Computed values

monoclinic Tl2HgNp3O12 (C2/m); r²SCAN; Tl 6s orbital occupancy per atom 1.9; occupied Tl 6s band center relative to the valence band maximum -3.18 eV; Tl 6p orbital occupancy per atom 0.4; occupied Tl 6p band center relative to the valence band maximum -2.90 eV; Hg 5d orbital occupancy per atom 9.7; occupied Hg 5d band center relative to the valence band maximum -5.60 eV
cubic Mg2IrCu (Fm-3m); r²SCAN; Ir 5d orbital occupancy per atom 8.8; normalized first moment of the occupied Ir 5d projected density of states about E_F -2.21 eV; Cu 3d orbital occupancy per atom 9.8; normalized first moment of the occupied Cu 3d projected density of states about E_F -3.05 eV
rhombohedral Sc4Rh2CuIn (R-3m); r²SCAN; In 5s orbital occupancy per atom 1.2; normalized first moment of the occupied In 5s projected density of states about E_F -6.22 eV; In 5p orbital occupancy per atom 2.7; normalized first moment of the occupied In 5p projected density of states about E_F -2.42 eV
Li2Ba2USe5 (C2/m); r2SCAN+rVV10; Ba 5p orbital occupancy per atom 6.0; occupied Ba 5p band center relative to the valence band maximum -13.11 eV; U 6d orbital occupancy per atom 2.4; U 5f orbital occupancy per atom 2.9; occupied U 5f band center relative to the valence band maximum -0.91 eV; Se 4p orbital occupancy per atom 5.0
chiolite-type Na5Cr3F14; r2SCAN+U; Cr 3d orbital occupancy per atom 3.9; occupied Cr 3d band center relative to the valence band maximum -2.22 eV; F 2p orbital occupancy per atom 5.7; occupied F 2p band center relative to the valence band maximum -3.63 eV
Ca2Mg2Cu (Ibam); r²SCAN; Cu 3d orbital occupancy per atom 9.9; normalized first moment of the occupied Cu 3d projected density of states about E_F -3.11 eV
Sc6AgIn3 (P21/m); r²SCAN; Sc 3d orbital occupancy per atom 1.8; normalized first moment of the occupied Sc 3d projected density of states about E_F -1.30 eV; Ag 4d orbital occupancy per atom 9.7; normalized first moment of the occupied Ag 4d projected density of states about E_F -5.21 eV; In 5s orbital occupancy per atom 1.2; normalized first moment of the occupied In 5s projected density of states about E_F -5.90 eV
CaLaTi2O6 (Pc); r2SCAN+U; O 2p orbital occupancy per atom 5.0; occupied O 2p band center relative to the valence band maximum -5.01 eV
Sr2GdTaO6 (P21/c); r²SCAN; Gd 5d orbital occupancy per atom 1.3; occupied Gd 5d band center relative to the valence band maximum -2.36 eV; Gd 4f orbital occupancy per atom 7.1; occupied Gd 4f band center relative to the valence band maximum -1.75 eV; Ta 5d orbital occupancy per atom 2.3; occupied Ta 5d band center relative to the valence band maximum -3.27 eV
tetragonal ScTi4Rh5 (P4/mmm); r²SCAN; Sc 3d orbital occupancy per atom 1.8; normalized first moment of the occupied Sc 3d projected density of states about E_F -2.54 eV; Ti 3d orbital occupancy per atom 2.7; normalized first moment of the occupied Ti 3d projected density of states about E_F -2.91 eV; Rh 4d orbital occupancy per atom 8.3; normalized first moment of the occupied Rh 4d projected density of states about E_F -3.52 eV
tetragonal MnCoGa2 (I4/mmm); r²SCAN; Mn 3d orbital occupancy per atom 5.7; normalized first moment of the occupied Mn 3d projected density of states about E_F -3.07 eV; Co 3d orbital occupancy per atom 7.9; normalized first moment of the occupied Co 3d projected density of states about E_F -2.09 eV; Ga 4s orbital occupancy per atom 1.1; normalized first moment of the occupied Ga 4s projected density of states about E_F -7.69 eV
trigonal KHgRhCl6 (P-31c); r2SCAN+rVV10; Cl 3p orbital occupancy per atom 5.5; occupied Cl 3p band center relative to the valence band maximum -2.39 eV
tetragonal ZnGa5Al (P4/mmm); r²SCAN; Al 3p orbital occupancy per atom 1.8; normalized first moment of the occupied Al 3p projected density of states about E_F -5.05 eV
Li2MnCl4 (Imma); r2SCAN+U; Mn 3d orbital occupancy per atom 5.2; occupied Mn 3d band center relative to the valence band maximum -2.67 eV; Cl 3p orbital occupancy per atom 5.7; occupied Cl 3p band center relative to the valence band maximum -2.21 eV
hexagonal Hf6FeSi2 (P-62m); r²SCAN; Hf 5d orbital occupancy per atom 3.1; normalized first moment of the occupied Hf 5d projected density of states about E_F -1.87 eV; Fe 3d orbital occupancy per atom 6.8; normalized first moment of the occupied Fe 3d projected density of states about E_F -2.33 eV; Si 3p orbital occupancy per atom 3.1; normalized first moment of the occupied Si 3p projected density of states about E_F -2.87 eV
hexagonal Na5AgP2 (P63/mmc); r²SCAN; Ag 4d orbital occupancy per atom 9.8; occupied Ag 4d band center relative to the valence band maximum -4.73 eV; P 3p orbital occupancy per atom 4.6; occupied P 3p band center relative to the valence band maximum -1.33 eV
monoclinic Sc2PtGe2 (C2/m); r²SCAN; Ge 4p orbital occupancy per atom 3.2; normalized first moment of the occupied Ge 4p projected density of states about E_F -3.58 eV
LaAu2ZnGe (I-4m2); r²SCAN; La 5d orbital occupancy per atom 2.2; normalized first moment of the occupied La 5d projected density of states about E_F -2.48 eV; La 4f orbital occupancy per atom 0.2; normalized first moment of the occupied La 4f projected density of states about E_F -1.81 eV; Au 5d orbital occupancy per atom 9.6; normalized first moment of the occupied Au 5d projected density of states about E_F -5.18 eV
rhombohedral KLi6SbO6 (R-3m); r²SCAN; O 2p orbital occupancy per atom 5.3; occupied O 2p band center relative to the valence band maximum -1.64 eV
tetragonal K5Nb(CN)8 (I-4); r²SCAN; K 3p orbital occupancy per atom 6.0; occupied K 3p band center relative to the valence band maximum -13.99 eV; Nb 4d orbital occupancy per atom 4.1; occupied Nb 4d band center relative to the valence band maximum -3.99 eV; C 2p orbital occupancy per atom 2.5; occupied C 2p band center relative to the valence band maximum -5.06 eV
triclinic C19H24Cl2N2O9 (P1); r2SCAN+rVV10; N 2p orbital occupancy per atom 3.4; occupied N 2p band center relative to the valence band maximum -6.68 eV; Cl 3p orbital occupancy per atom 1.4; occupied Cl 3p band center relative to the valence band maximum -7.62 eV
NaMg3(HAsO4)2(AsO4) (C2/c); r²SCAN; H 1s orbital occupancy per atom 0.4; occupied H 1s band center relative to the valence band maximum -6.73 eV; As 4s orbital occupancy per atom 0.5; occupied As 4s band center relative to the valence band maximum -8.41 eV; As 4p orbital occupancy per atom 1.2; occupied As 4p band center relative to the valence band maximum -4.54 eV
monoclinic MgMnF4 (Cm); r2SCAN+U; Mn 3d orbital occupancy per atom 5.1; occupied Mn 3d band center relative to the valence band maximum -1.26 eV; F 2p orbital occupancy per atom 5.8; occupied F 2p band center relative to the valence band maximum -3.80 eV
orthorhombic GaTa2F11 (Ibam); r²SCAN; Ga 4s orbital occupancy per atom 1.9; occupied Ga 4s band center relative to the valence band maximum -0.67 eV; Ga 4p orbital occupancy per atom 0.3; occupied Ga 4p band center relative to the valence band maximum -4.77 eV; Ta 5d orbital occupancy per atom 2.0; occupied Ta 5d band center relative to the valence band maximum -5.77 eV
orthorhombic LaMnGe3 (Cmmm); r²SCAN; Ge 4s orbital occupancy per atom 1.4; normalized first moment of the occupied Ge 4s projected density of states about E_F -8.78 eV; Ge 4p orbital occupancy per atom 2.8; normalized first moment of the occupied Ge 4p projected density of states about E_F -3.02 eV
rhombohedral MgPt3Ga3 (R-3); r²SCAN; Pt 5d orbital occupancy per atom 9.0; normalized first moment of the occupied Pt 5d projected density of states about E_F -3.64 eV; Ga 4s orbital occupancy per atom 1.2; normalized first moment of the occupied Ga 4s projected density of states about E_F -7.01 eV; Ga 4p orbital occupancy per atom 2.2; normalized first moment of the occupied Ga 4p projected density of states about E_F -4.12 eV
monoclinic YRh3P2 (C2/m); r²SCAN; Y 4d orbital occupancy per atom 2.1; normalized first moment of the occupied Y 4d projected density of states about E_F -3.25 eV; Rh 4d orbital occupancy per atom 8.3; normalized first moment of the occupied Rh 4d projected density of states about E_F -3.23 eV; P 3p orbital occupancy per atom 3.5; normalized first moment of the occupied P 3p projected density of states about E_F -5.11 eV
tetragonal SrMg4Pd2 (P42/mnm); r²SCAN; Pd 4d orbital occupancy per atom 9.7; normalized first moment of the occupied Pd 4d projected density of states about E_F -3.01 eV
orthorhombic ZrGeTe3 (Pnma); r2SCAN+rVV10; Zr 4d orbital occupancy per atom 2.8; occupied Zr 4d band center relative to the valence band maximum -2.87 eV; Ge 4s orbital occupancy per atom 1.8; occupied Ge 4s band center relative to the valence band maximum -7.50 eV; Ge 4p orbital occupancy per atom 2.2; Te 5s orbital occupancy per atom 1.8
Sr2Pt3Zn4In (P-4m2); r²SCAN; Pt 5d orbital occupancy per atom 9.4; normalized first moment of the occupied Pt 5d projected density of states about E_F -3.02 eV; Zn 3d orbital occupancy per atom 10; normalized first moment of the occupied Zn 3d projected density of states about E_F -7.33 eV; In 5s orbital occupancy per atom 1.5; normalized first moment of the occupied In 5s projected density of states about E_F -5.77 eV
monoclinic KBa2V2F11 (C2/m); r2SCAN+U; F 2p orbital occupancy per atom 5.7; occupied F 2p band center relative to the valence band maximum -4.69 eV
hexagonal Ba2AgAuAs2 (P-6m2); r2SCAN+rVV10; As 4s orbital occupancy per atom 1.8; normalized first moment of the occupied As 4s projected density of states about E_F -10.94 eV; As 4p orbital occupancy per atom 4.5; normalized first moment of the occupied As 4p projected density of states about E_F -2.66 eV